Computed values

Formula  Space group  Case  Functional  Remark  Result  experiment
CuTiGe  Cmcm  (100) surface, 5.6 Å film  DFT (PBE)  -  mean distance to the closest neighbouring atom 2.518 Å; slab thickness between the outermost nuclei 4.082 Å; separation of the closest pair of atoms 2.446 Å  -
CaBe2Ge2-type LaNi2As2 (100) surface  -  8.5 Å film  DFT (PBE)  -  mean distance to the closest neighbouring atom 2.485 Å; slab thickness between the outermost nuclei 6.976 Å; separation of the closest pair of atoms 2.344 Å  -
stishovite (SiO2)  #136  (110)-oriented surface, 14.8 Å film  DFT (PBEsol)  -  mean distance to the closest neighbouring atom 1.741 Å; slab thickness between the outermost nuclei 14.26 Å; separation of the closest pair of atoms 1.672 Å  -
zinc-blende HgSe (110) surface  -  8.7 Å film  r2SCAN meta-GGA  -  mean distance to the closest neighbouring atom 2.600 Å; slab thickness between the outermost nuclei 7.017 Å; separation of the closest pair of atoms 2.598 Å  -
orthorhombic Ca2SnGe (010) surface  #38  7.0 Å film  r2SCAN meta-GGA  -  mean distance to the closest neighbouring atom 2.884 Å; slab thickness between the outermost nuclei 5.032 Å; separation of the closest pair of atoms 2.675 Å  -
hcp Y (0001) surface  #194  16.7 Å film  DFT (PBEsol)  -  mean distance to the closest neighbouring atom 3.444 Å; slab thickness between the outermost nuclei 13.88 Å; separation of the closest pair of atoms 3.426 Å  -
cubic MgFe2O4  #227  -  DFT (PBEsol)  not the ground state  mean distance to the closest neighbouring atom 1.988 Å; lattice constant a 8.431 Å; mean bond length at the Mg site for 4-fold coordination 1.973 Å  a = 8.36 Å (spinel, 298 K)
trigonal Co2Cu (11-20) surface  #164  6.2 Å film  DFT (PBEsol)  -  mean distance to the closest neighbouring atom 2.355 Å; slab thickness between the outermost nuclei 4.905 Å; separation of the closest pair of atoms 2.312 Å  -
monoclinic MgSb2 (010) surface  #11  6.0 Å film  DFT (PBEsol)  -  mean distance to the closest neighbouring atom 2.874 Å; slab thickness between the outermost nuclei 4.426 Å; separation of the closest pair of atoms 2.829 Å  -
rhombohedral PbGe (11-20) surface  #166  3.4 Å film  DFT-LDA  -  mean distance to the closest neighbouring atom 2.667 Å; slab thickness between the outermost nuclei 1.234 Å; separation of the closest pair of atoms 2.492 Å  -
cubic IrS2 (001) surface  #205  8.5 Å film  DFT (PBEsol)  -  mean distance to the closest neighbouring atom 2.285 Å; slab thickness between the outermost nuclei 7.038 Å; separation of the closest pair of atoms 2.234 Å  -
monoclinic TiGeSi (100) surface  #15  6.4 Å film  DFT (PBEsol)  -  mean distance to the closest neighbouring atom 2.553 Å; slab thickness between the outermost nuclei 4.498 Å; separation of the closest pair of atoms 2.512 Å  -
rhombohedral GeSi3C3Sn (11-20) surface  #160  5.0 Å film  DFT (PBEsol)  -  mean distance to the closest neighbouring atom 1.926 Å; slab thickness between the outermost nuclei 4.854 Å; separation of the closest pair of atoms 1.657 Å  -
rhombohedral NaYS2 (11-20) surface  #166  5.9 Å film  r2SCAN meta-GGA  -  mean distance to the closest neighbouring atom 2.682 Å; slab thickness between the outermost nuclei 4.006 Å; separation of the closest pair of atoms 2.600 Å  -
tetragonal GaPO4 (100) surface  #82  7.4 Å film  DFT (PBEsol)  -  mean distance to the closest neighbouring atom 1.590 Å; slab thickness between the outermost nuclei 6.733 Å; separation of the closest pair of atoms 1.461 Å  -
rhombohedral PdAu (11-20) surface  #166  5.6 Å film  DFT-LDA  -  mean distance to the closest neighbouring atom 2.700 Å; slab thickness between the outermost nuclei 4.079 Å; separation of the closest pair of atoms 2.684 Å  -
cubic PtS2 (110) surface  #205  10.3 Å film  DFT (PBEsol)  -  mean distance to the closest neighbouring atom 2.294 Å; slab thickness between the outermost nuclei 10.01 Å; separation of the closest pair of atoms 2.114 Å  -
Al2B2As3Sb  Cm  (010) surface, 3.7 Å film  DFT (PBEsol)  -  mean distance to the closest neighbouring atom 2.132 Å; slab thickness between the outermost nuclei 2.869 Å; separation of the closest pair of atoms 1.973 Å  -
rock-salt YBi (001) surface  #225  15.8 Å film  DFT (PBE)  -  mean distance to the closest neighbouring atom 3.121 Å; slab thickness between the outermost nuclei 12.96 Å; separation of the closest pair of atoms 3.054 Å  -
bcc Mo (110) surface  -  13.4 Å film  DFT (PBE)  -  mean distance to the closest neighbouring atom 2.679 Å; slab thickness between the outermost nuclei 11.00 Å; separation of the closest pair of atoms 2.651 Å  -
orthorhombic PdNiGe2 (100) surface  #31  5.3 Å film  DFT (PBEsol)  -  mean distance to the closest neighbouring atom 2.353 Å; slab thickness between the outermost nuclei 3.543 Å; separation of the closest pair of atoms 2.295 Å  -
PtPdSi2  Pmn21  (010) surface, 16.6 Å film  r2SCAN meta-GGA  -  mean distance to the closest neighbouring atom 2.413 Å; slab thickness between the outermost nuclei 15.71 Å; separation of the closest pair of atoms 2.373 Å  -
trigonal ZrV2N3 (10-10) surface  #164  7.8 Å film  DFT (PBEsol)  -  mean distance to the closest neighbouring atom 1.966 Å; slab thickness between the outermost nuclei 6.672 Å; separation of the closest pair of atoms 1.846 Å  -
Co2GeSi  P21  (001) surface, 9.0 Å film  r2SCAN meta-GGA  -  mean distance to the closest neighbouring atom 2.274 Å; slab thickness between the outermost nuclei 8.284 Å; separation of the closest pair of atoms 2.203 Å  -
rhombohedral FePTe3  #148  two-dimensional (2D) nanosheet, 2 layers  rev-vdW-DF2  doubtful  mean distance to the closest neighbouring atom 2.477 Å; vertical height h between the lowest and highest atoms 8.815 Å; average interlayer spacing 5.883 Å  -
Ru2GeSi  -  (100) slab, about 10 Å thick, with Pd for the outermost Ge  DFT (PBE)  -  mean distance to the closest neighbouring atom 2.442 Å; vertical height h between the lowest and highest atoms 8.505 Å; nearest-neighbor distance between a substituted site and the rest of the film 2.634 Å  -
TiIrO4  Cmmm  (010) surface, 12.9 Å film  DFT (PBEsol)  -  mean distance to the closest neighbouring atom 1.938 Å; slab thickness between the outermost nuclei 12.25 Å; separation of the closest pair of atoms 1.811 Å  -
NaNbO3  R3c  (11-20) surface, 8.1 Å film  DFT-LDA  -  mean distance to the closest neighbouring atom 1.932 Å; slab thickness between the outermost nuclei 8.817 Å; separation of the closest pair of atoms 1.729 Å  -
monoclinic SnIn (010) surface  #12  10.1 Å film  DFT (PBEsol)  -  mean distance to the closest neighbouring atom 3.155 Å; slab thickness between the outermost nuclei 8.170 Å; separation of the closest pair of atoms 3.106 Å  -
Mo2Se2TeS  -  sheet  DFT (PBE)  -  mean distance to the closest neighbouring atom 2.552 Å; vertical height h between the lowest and highest atoms 3.792 Å; lattice constant a 6.583 Å; b-axis length 6.849 Å; mean bond length at the Te site for 3-fold coordination 2.795 Å; mean bond length at the S site for 3-fold coordination 2.526 Å  -
cubic Cs2HfCl6 (111) surface  #225  5.9 Å film  DFT (PBEsol)  -  mean distance to the closest neighbouring atom 2.688 Å; slab thickness between the outermost nuclei 2.815 Å; separation of the closest pair of atoms 2.449 Å  -
δ′-NbN  P63/mmc  (10-10) surface, 5.2 Å film  DFT (PBE)  -  mean distance to the closest neighbouring atom 2.133 Å; slab thickness between the outermost nuclei 3.785 Å; separation of the closest pair of atoms 2.117 Å  -